Computed values

Measurements on Ar (solid, Fm-3m) at ambient pressure find an electron mass of 0.5 m_e (from Wannier series of Xe impurity, impurity exciton spectra). According to rVV10, face-centered cubic Ar (under an applied pressure of 1.5 GPa) has an average electron effective mass of 0.49 m₀.